With AFQMC, we obtain for InAl2P2Sb (Cm) a cohesive energy of 3.738 eV atom⁻¹.
With HSE06, we obtain for Sn8Si7C (R3m) (remark: doubtful: it includes the strain energy of another functional's geometry) an E_form of 0.34 eV atom⁻¹.
Calculations on intermetallic Sc2OsNi (P4/mmm) with PBEsol yield an E_form of -0.47 eV atom⁻¹.
With PBEsol, we obtain for Nb2Se3 (P21/m) (+1.2% biaxial strain in the (100) plane) an electronic density of states near the Fermi level (within about 0.2 eV) of 0.479 states/eV per atom, an E_strain of 2.612 meV per atom and a mean in-plane normal stress in the tension-positive convention of 1.883 GPa.